r2SCAN+U predicts that MnBa2TeO6 (Fm-3m) has a density of 6.59 g/cm³ and an energy above competing phases of -52 meV/atom.
DFT (r2SCAN) predicts that GaIn3O6 (R-3) (no spin) has a density of 6.94 g/cm³ and a cohesive energy of 4.60 eV/atom.
r2SCAN+rVV10 gives V5S8 (C2/m) a density of 3.82 g/cm³, an energy above competing phases of -22 meV/atom and a cohesive energy of 5.01 eV/atom. In the lab, it shows a density of 3.9 g/cm³ (single crystal, F2/m setting, measured density).
DFT (PBEsol) gives Tl4AuDy5 (P4/mmm) a density of 12.09 g/cm³ and a states at Fermi level of 0.70 per eV per atom.
DFT (r2SCAN) gives ZnTi4N2 (P63/mmc) a density of 5.30 g/cm³, an energy above competing phases of 52 meV/atom, a cohesive energy of 5.50 eV/atom and a states at Fermi level of 0.45 per eV per atom.
DFT (r2SCAN) predicts that Al9Pt3Ca2 (Cmcm) has a density of 6.36 g/cm³, an energy above competing phases of -102 meV/atom, a cohesive energy of 4.69 eV/atom and a states at Fermi level of 0.15 per eV per atom.
DFT (r2SCAN) predicts that Bi6PbO12 (R-3) has a density of 9.35 g/cm³, an energy above competing phases of 87 meV/atom, a cohesive energy of 3.77 eV/atom and a states at Fermi level of 0.47 per eV per atom.
DFT (r2SCAN) gives Be2GeSiP4 (I-4) a density of 2.95 g/cm³, an energy above competing phases of 1 meV/atom and a cohesive energy of 4.11 eV/atom.
DFT (r2SCAN) gives Zr4NbZn3 (P4/mmm) a density of 7.16 g/cm³, an energy above competing phases of 34 meV/atom, a cohesive energy of 4.41 eV/atom and a states at Fermi level of 0.76 per eV per atom.
r2SCANh gives Be3As2 (P-3m1) a density of 4.29 g/cm³ and an energy above competing phases of 191 meV/atom.
DFT (r2SCAN) predicts that Ta4Sr5O15 (P-3m1) has a density of 7.27 g/cm³, an energy above competing phases of 14 meV/atom and a cohesive energy of 6.79 eV/atom.
DFT (r2SCAN) gives Nb2Hf2C3 (C2/m) a density of 10.23 g/cm³, an energy above competing phases of 20 meV/atom, a cohesive energy of 7.77 eV/atom and a states at Fermi level of 0.30 per eV per atom.
r2SCAN+U predicts that perovskite VSmO3 has a density of 7.12 g/cm³ and an energy above competing phases of -90 meV/atom. In the lab, it shows a density of 7.03 g/cm³ (perovskite, from unit-cell volume).
r2SCAN+rVV10 gives SnTi3O8 (Immm) a density of 5.02 g/cm³, an energy above competing phases of 33 meV/atom and a cohesive energy of 6.41 eV/atom.
DFT (r2SCAN) gives Ba5Si8O21 (Cc) (no spin) a density of 3.88 g/cm³ and a cohesive energy of 6.34 eV/atom. In experiments on Ba5Si8O21 (C2/c), the density is 3.93 g/cm³ (Eu-doped).
r2SCAN+rVV10 predicts that Cd2SnSiAs4 (I-4) has a density of 5.41 g/cm³, an energy above competing phases of 3 meV/atom and a cohesive energy of 3.07 eV/atom.
DFT (r2SCAN) predicts that Ga2SrAs2O7 (Pnma) has a density of 4.24 g/cm³, an energy above competing phases of 12 meV/atom and a cohesive energy of 4.76 eV/atom.
DFT (r2SCAN) predicts that L12 In3Sc has a density of 7.14 g/cm³, an energy above competing phases of -18 meV/atom, a cohesive energy of 3.20 eV/atom and a states at Fermi level of 0.52 per eV per atom.
DFT (r2SCAN) gives Zr2SbO2 (I4/mmm) a density of 7.07 g/cm³, an energy above competing phases of 74 meV/atom, a cohesive energy of 6.42 eV/atom and a states at Fermi level of 0.30 per eV per atom.
DFT (r2SCAN) gives Pd3La7 (P63mc) a density of 6.95 g/cm³, an energy above competing phases of -16 meV/atom, a cohesive energy of 4.52 eV/atom and a states at Fermi level of 1.05 per eV per atom.
r2SCAN+U predicts that KNaMnO2 (Cccm) has a density of 3.20 g/cm³ and an energy above competing phases of -19 meV/atom.
DFT (r2SCAN) gives AlMnRu2 (Fm-3m) a density of 8.97 g/cm³, an energy above competing phases of -40 meV/atom, a cohesive energy of 5.34 eV/atom and a states at Fermi level of 0.41 per eV per atom.
r2SCAN+U gives Cu2Ca4O7 (P21/c) a density of 4.20 g/cm³ and an energy above competing phases of 51 meV/atom.
DFT (r2SCAN) gives SnTi4O10 (P-1) a density of 4.83 g/cm³, an energy above competing phases of 30 meV/atom and a cohesive energy of 6.36 eV/atom.